First-principles data

compound; symmetry; lab value; method; enthalpy of formation [eV atom⁻¹]
As2O2S; P1; -; r²SCAN+rVV10; -0.9
Zr3GeO8; I-42m; -; DFT-r2SCAN; -3.3
AgZnSiTe3; P2_1/c, no. 14; -; DFT-r2SCAN; -0.2
LiSiBO4; I-4; -; DFT-r2SCAN; -2.8
SiPF7; R3m, no. 160; -; r²SCAN+rVV10; -3.0
Fe3GaAl; R-3m; -; DFT-r2SCAN; -0.1
Mg3NiO4; P4/mmm, no. 123; -; r²SCAN+U; -2.6
CaTi3N4; P63/mmc; -; DFT-r2SCAN; -1.8
B8 barium oxide; -; BaO (NaCl type, Fm-3m): formation enthalpy = -553.5 kJ/mol (298 K); DFT-r2SCAN; -2.6
BeGeB2P4; I-4, no. 82; -; DFT-r2SCAN; -0.3
VWRu4CuGe; P4/mmm; -; DFT-r2SCAN; -0.2
calcium oxide (CaO); P6_3/mmc, no. 194; CaO (Fm-3m): formation enthalpy = -635.5 kJ/mol (298.15 K); DFT-r2SCAN; -3.1
CsClF2; R-3m; -; DFT-r2SCAN; -1.9
Ga4BiSb3; Pmn2_1, no. 31; -; DFT-r2SCAN; -0.2
Pb3Sb4O9; R3; -; DFT-r2SCAN; -1.3
KNaP6; P1, no. 1; -; DFT-r2SCAN; -0.4